{"compound": "SH⁺ + AlCl + 2e⁻ fragmentation channel of gas-phase AlCl(SH) under electron impact", "method": "CCSD(T)//ωB97X-D3(BJ)", "remark": "not checked against measurements", "thermodynamic threshold (T = 0 K) [eV]": 12.32}
{"compound": "the gas-phase dissociation Y(SiH3)3 → Y(SiH3)2 + SiH3", "method": "ωB97M-V//ωB97X-D3(BJ)", "remark": "not checked against measurements", "bond dissociation energy at 0 K [eV]": 2.48}
{"compound": "non-crystalline HfO2 with 6.7 surface OH groups per square nanometer", "system": "reaction [C4H9S]* + Hf(NMe2)4 → NMe2* + [C4H9S]Hf(NMe2)3 (Hf(NMe2)4 = tetrakis(dimethylamido)hafnium) at a full inhibitor layer of butanethiol (bound by BuSH + OH* → C4H9S* + H2O; 3.3 per nm²), less one molecule per cell,, lateral cell area: 1.19 nm²", "method": "HSE06-D3(BJ)//r²SCAN+rVV10", "remark": "not checked against measurements; from a constrained structure, not a true saddle; one patch of a glass that a learned potential made; the products lie above the transition state; the top may be a constrained point on the way into the layer", "E_TS − E(separated reactants) [eV]": -0.43}
{"compound": "amorphous In-Ga mixed oxide with a molar In-to-Ga ratio of 1:1", "system": "O atom (bonded to 3 In and 1 Ga at 1.89 to 2.55 Å), quenched structure 4, no defects", "method": "r²SCAN with semicore states", "remark": "such values missed their lab check; a learned potential made the glass", "C_Q (e²qQ/h) of ¹⁷O [MHz]": 3.15}
{"compound": "5-layer stack of WS2 in AbA CaC BcB CbC BcB stacking", "system": "stacking sequence read from the bottom up, capital letters denote anions", "method": "r²SCAN+rVV10", "lattice constant (fixed at the monolayer value) [Å]": 3.173}
{"compound": "silanol-terminated SiO2 (α-cristobalite, (101) face) with 4.9 single ≡Si–OH sites per nm²", "system": "S atom (in C2H5S; bonded to C, and to Si of the surface; accepting an H bond from O) of the adsorbed product of the step OH* + EtSH → SEt* + H2O, at a coverage of 0.61/nm²", "method": "r²SCAN on r²SCAN+rVV10 geometries", "remark": "the product may have lower forms", "ground-state q_Bader(S) [e]": -0.79, "atoms-in-molecules (AIM) charge on S with the core vacancy present and its charge counted [e]": -0.43, "increase in the adsorbate's Bader electron population with the core hole (an overestimate of the charge transfer)": 0.23}
{"compound": "surface reaction CH3CHO* → CH3CO* + H* on the Ni-terminated δ-Ni2Si(100) surface (axes b < a < c)", "method": "harmonic transition-state theory on optB88-vdW//rev-vdW-DF2", "remark": "the same calculation in rev-vdW-DF2 missed its lab check on barriers", "base-10 logarithm of the forward reaction rate constant in s⁻¹ at 200 °C": 10.6, "base-10 logarithm of the forward reaction rate constant in s⁻¹ at 300 °C": 10.9, "base-10 logarithm of the forward reaction rate constant in s⁻¹ at 400 °C": 11.1, "log10 of the reverse rate constant in s⁻¹ at 300 °C, per site at unit coverages": 9.1, "log10 of the reactive sticking probability at 300 °C": 0.0}
{"compound": "a-Si3N4 surface bearing 4.3 NH2 groups and 4.3 NH groups per nm²", "system": "MoO2Br2 adsorbed on a full inhibitor layer of acetylacetone (enol) (bound by Hacac + NH2* → C5H7O2* + NH3; 3.4 per nm²), less one molecule per cell,, lateral cell area: 1.16 nm²", "method": "transition-state theory on HSE06-D3(BJ)//r²SCAN+rVV10", "remark": "not checked against measurements; one patch of a glass that a learned potential made; the slab has a lower form; with estimated vibrations", "Arrhenius E_des for intact molecular desorption at 400 °C [eV]": 0.95, "log10 of the molecular desorption rate constant in s⁻¹ at 250 °C": 8.1, "log10 of the molecular desorption rate constant in s⁻¹ at 400 °C": 10.2, "log10 of the molecular desorption rate constant in s⁻¹ at 550 °C": 11.4}
{"compound": "wurtzite AlN with In on 33.3% of the cation sites", "system": "(0001) film at -3% biaxial strain, one quasi-random Al32In16N48 cell", "method": "DFT-LDA", "remark": "the same calculation in r2SCAN+rVV10 missed its lab check", "k_t² [%]": 2.2}
{"compound": "TiSi2(001) (Strukturbericht C54, clean surface)", "system": "C atom (in C8H21N2Si; bonded to N and 3 C; one of 2 alike) of reacted SiH2(NHtBu)2 (split into C8H21N2Si (on Si and Ti) and H (on Si)), at a coverage of 0.64/nm²", "method": "r²SCAN+rVV10", "remark": "the thin slab distorts; the surface is metastable, as it has a lower form; other products may be lower", "C–N bond length [Å]": 1.52, "minimum C–C bond length [Å]": 1.52, "longest C–C bond length [Å]": 1.53, "z coordinate relative to the highest non-hydrogen atom of the slab without adsorbate [Å]": 3.5}
{"compound": "cluster of 6 Au atoms on Ru(0001)", "system": "unreacted with the surface", "method": "r²SCAN+rVV10", "remark": "this method missed its lab check; a larger cell may hold a lower, longer shape; the program warned about an electronic state", "energy of the heaped or upright form less the flat-lying form [eV]": 0.48}
{"compound": "Al0.67Sc0.33N (wurtzite), Ca content 2.08% and Ti content 2.08% of cation sites", "system": "fully relaxed, single Al30Sc16TiCaN48 SQS", "method": "DFT-LDA", "static k value perpendicular to the c-axis at fixed strain": 10.08, "κ_33 (static, fixed strain)": 14.41}
{"compound": "Hf1 O4 Zr1", "space_group": "Pc, monoclinic", "system": "N substitutional on O, polar orthorhombic polymorph, (001) planes occupied alternately by hafnium and zirconium, defect of net charge +1 at the oxygen position 2.04 to 2.13 Å from 2 Hf and 2.17 Å from 1 Zr", "method": "r2SCAN meta-GGA", "remark": "such values missed their lab check", "initial-state O 1s core-level binding energy shift relative to the pristine crystal for an atom 1.5 Å from the defect center [eV]": 1.98, "mean O 1s BE shift vs. defect-free bulk in the initial-state approximation (2 atoms 2.7 Å from the defect centre, lower-valued of 2 groups at this distance) [eV]": 0.05, "initial-state O 1s core-level binding energy shift relative to the pristine crystal for an atom 2.7 Å from the defect center (higher value of 2 inequivalent site types at that distance) [eV]": 0.19, "initial-state O 1s core-level binding energy shift relative to the pristine crystal for an atom 2.8 Å from the defect center [eV]": 0.03, "initial-state O 1s core-level binding energy shift relative to the pristine crystal for an atom 2.9 Å from the defect center [eV]": 0.30, "mean O 1s BE shift vs. defect-free bulk in the initial-state approximation (2 atoms 3.1 Å from the defect centre, lower-valued of 2 groups at this distance) [eV]": 0.10}
{"compound": "Hf1 Si1", "space_group": "Pnma, orthorhombic", "system": "interstitial Cl", "method": "LAK + defect scattering theory", "remark": "not checked against measurements; only the initial slope, as a whole at.% may add far less; spin-orbit coupling would change it", "orientationally averaged specific residual resistivity (dilute limit) [μΩ cm per at.%]": 61.4}
{"compound": "low-density amorphous InGaZnO4 (5.53 g/cm³)", "system": "Ga atom (with a share of the trapped electrons; neighbours O at 1.92, 1.92 and 1.96 Å; nearest metal Zn at 2.51 Å; 1.74 Å from the defect) at an O vacancy (charge 0; the missing O was bonded to 1 In, 2 Ga and 1 Zn; nearest metals Zn at 1.5 Å, Ga at 1.7 Å, Ga at 2.3 Å, In at 2.4 Å and Ga at 3.7 Å)", "method": "r2SCAN meta-GGA", "remark": "a learned potential made the glass", "sphere-projected s population difference for the same atom (defective minus defect-free)": 0.10}
{"compound": "AlF adsorbed on the Mo(321) surface", "method": "rev-vdW-DF2", "remark": "this method missed its lab check on binding energies", "G_ads (harmonic), 10 Pa, 200 °C [eV]": -1.91, "G_ads (harmonic), 10 Pa, 300 °C [eV]": -1.68, "G_ads (harmonic), 10 Pa, 400 °C [eV]": -1.46}
{"compound": "gaseous FeCl2(CO)3", "system": "name: tricarbonyldichloroiron", "method": "PBE0-D3(BJ)//ωB97X-D3(BJ)", "remark": "a ground state's spin is unsure", "ΔE_elec(triplet − quintet) [eV]": 0.10, "electronic energy of the singlet state with respect to the quintet state [eV]": 0.29}
{"compound": "gaseous Rh(CO)(NH3)⁺", "system": "triplet, cation of: ammine(carbonyl)rhodium", "method": "r²SCAN-D4//ωB97X-D3(BJ)", "remark": "the singlet is spin-contaminated, so the true gap may differ much; a ground state's spin is unsure", "singlet–triplet electronic energy gap (E_S − E_T) [eV]": 0.24}
{"compound": "amorphous mixed oxide of indium, gallium and zinc in the atomic proportions 1:1:4", "system": "In atom (bonded to 6 O at 2.10 to 2.30 Å), quenched structure 2, no defects", "method": "r²SCAN with semicore states", "remark": "such values missed their lab check, which had only other elements; a learned potential made the glass", "quadrupole coupling constant C_Q of ¹¹⁵In [MHz]": -174}
{"compound": "C", "space_group": "Fd-3m, cubic", "system": "substitutional Be dopant, charge-state-specific ground-state geometry", "method": "r2SCAN meta-GGA", "relaxation volume in charge state -2 with the Fermi level at the valence band maximum [Å^3]": 4.1, "trace of the relaxation volume tensor for q = -2, E_F at the CBM [Å^3]": 2.4, "dΔE_f/dε for (001) in-plane biaxial strain (positive in tension), q = -2, ε_F = 0 at the VBM [meV/%]": -204, "strain coefficient of the formation energy for uniaxial stress along [110], tension positive, charge state q = -2, E_F = VBM [meV/%]": -101}
{"compound": "breakdown of Rh(CH2CHCH2)2(CH2CHCH) already adsorbed on rhodium (211) into Rh(CH2CHCH2)2* and CH2CHCH*", "method": "r²SCAN+rVV10//rev-vdW-DF2", "remark": "the same calculation in rev-vdW-DF2 missed its lab check; the saddle is mainly another motion than the bond's breaking; the slab's lower magnetic state isn't used", "intrinsic activation energy of the surface step, from the adsorbed reactant [eV]": 0.17}
{"compound": "amorphous mixed oxide of indium, gallium and zinc in the atomic proportions 4:1:1", "system": "O atom (bonded to 3 In; 3.96 Å from the defect) at an O vacancy holding one H (charge -1; as H on metal; the missing O was bonded to 2 In and 2 Ga; nearest metals Ga at 1.8 Å, Ga at 2.2 Å, In at 2.3 Å, In at 2.3 Å and Ga at 3.4 Å)", "method": "r2SCAN meta-GGA", "remark": "such values missed their lab check; a learned potential made the glass; the structure isn't a minimum in HSE06; it may ionize in a larger cell; metals trap two of the electrons, and in HSE06 such forms are almost never as stable as charge +1", "C_Q (e²qQ/h) of ¹⁷O [MHz]": 5.56, "electric-field-gradient (EFG) asymmetry η": 0.20}
{"compound": "wurtzite AlN with Ca on 4.17% of the cation sites and V on 2.08% of the cation sites", "system": "stress-free, one quasi-random Al45Ca2VN48 cell, lowest unconstrained path found for polarization reversal in 48 formula units", "method": "r²SCAN+rVV10", "remark": "not checked against measurements", "energy barrier to polarisation reversal, ΔE_b [meV per formula unit]": 85.6}
{"compound": "gaseous TiF(NH3)⁺", "system": "triplet, cation of: amminefluorotitanium", "method": "ωB97X-D3(BJ)", "internuclear separation R(Ti–F) [Å]": 1.778, "internuclear separation R(Ti–N) [Å]": 2.234, "F–Ti–N angle [deg]": 109}
{"compound": "O4 Pd2 Y1", "space_group": "I41/a, tetragonal", "system": "r2SCAN-optimized geometry", "method": "PBEsol + Boltzmann transport with a constant relaxation time", "remark": "the same calculation in r2SCAN missed its lab check on Hall coefficients for a constant mean free path; the mean Hall coefficient's sign depends on the scattering that is assumed; so anisotropic that a polycrystal's value can lie far from the mean", "initial slope dρ_H/dB of the ordinary Hall resistivity for B ∥ a at 295 K (negative if electron-like) [×10⁻¹⁰ m³/C]": -4.18, "normal Hall coefficient at 295 K in a weak magnetic field parallel to c (negative for n-type conduction) [×10⁻¹⁰ m³/C]": 0.235, "orientationally averaged weak-field ordinary Hall coefficient at 295 K [×10⁻¹⁰ m³/C]": -2.71}
{"compound": "the gas-phase reaction AlH3(PMe3) → AlH3 + PMe3", "method": "a collision-limit estimate on PBE0-D3(BJ)", "remark": "not checked against measurements", "upper-bound log10 k(p→∞) at 200 °C, with k in s⁻¹": 3.5, "upper-bound log10 k(p→∞) at 300 °C, with k in s⁻¹": 5.8, "upper-bound log10 k(p→∞) at 400 °C, with k in s⁻¹": 7.5}
{"compound": "Ir(111) + 15.7 Br/nm² (adsorbed on the bare surface)", "system": "reaction HBr(g) → Br(surface) + 1/2 H2(g), lateral cell area of 0.76 nm²", "method": "r²SCAN+rVV10", "remark": "this method missed its lab check; a rebuilt layer, which a real surface needn't reach", "mean energy of reaction for building up this coverage from zero [eV]": -0.57}
{"compound": "N_O defect in a-In-Ga-Zn-O with a cation ratio of In:Ga:Zn = 1:1:2", "system": "charge +1, as N bonded to an O, with O bonded to Zn at 2.22 Å, In at 2.23 Å, In at 2.35 Å, and N bonded to Ga at 1.85 Å, Ga at 1.94 Å, Zn at 1.97 Å", "method": "r2SCAN meta-GGA", "remark": "a learned potential made the glass", "interatomic distance of the O–N bond [Å]": 1.524, "harmonic wavenumber of the highest localised defect vibration (host immobilised) [cm^-1]": 836, "net charge on that O (Bader partitioning) [e]": -0.88, "net charge on that N (Bader partitioning) [e]": -0.96}
{"compound": "encounter complex of SiH4 and GeH2 preceding the gas-phase insertion that yields GeH3SiH3", "system": "singlet state", "method": "r²SCAN-D4//ωB97X-D3(BJ)", "remark": "not checked against measurements", "ΔH_298 with respect to the isolated reactants [kJ/mol]": -49.7}
{"compound": "NH3-induced Si–Si bond scission in the silicon model cluster Si(SiH3)2(OH)–SiH3 in the aqueous phase", "system": "direct reaction in 1 M etchant without forming an adduct, 3 extra explicit solvent waters", "method": "LC-ωPBE-D3(BJ)/SMD//B3LYP-D4", "remark": "this method missed its lab check; the change with temperature is unreliable", "log10 of the pseudo-first-order Eyring rate constant per bond in s⁻¹ at 80 °C and 1 mol/L etchant": -8.4}
{"compound": "zinc-blende SiGe", "system": "interstitial C, an ordered alloy, charge +1, spin 1/2, about C2v symmetry, nucleus: Ge with 1 C at 1.88 Å and 2 Si at 2.33 Å, 1.88 Å from the atom with the most spin", "method": "PBEsol on HSE06 geometries", "remark": "sensitive to the k-mesh; rough, as it's sensitive to the k-mesh; the isotropic part lacks core polarization", "isotropic hyperfine coupling A_iso of the ⁷³Ge nucleus [MHz]": 3.28, "uniaxial part (A∥ − A_iso)/2 of the Ge-73 hyperfine tensor [MHz]": 0.10}
{"compound": "Al1 Ru1", "space_group": "Pm-3m, cubic", "system": "unsupported 0.84-nm-thick nanosheet with (110) faces, made, 4-layer slab", "method": "r2SCAN meta-GGA", "remark": "magnetic here, unlike the bulk, perhaps spuriously; functionals differ widely on its moments", "electronic density of states at the Fermi energy, N(E_F) [states/(eV atom)]": 0.756}